First-principles data

Li2PdPt (P-6m2, no. 187) by r2SCAN → electrical resistivity at 300 K 4 μΩ·cm
B2 YIn (Pm-3m) by PBEsol → electrical resistivity at 300 K 28 μΩ·cm
KSr2Cu2I2 (P-6m2, no. 187) by PBEsol → electrical resistivity at 300 K 28 μΩ·cm
Hf3HgB4 (Pmmm, no. 47) by r2SCAN → electrical resistivity at 300 K 19 μΩ·cm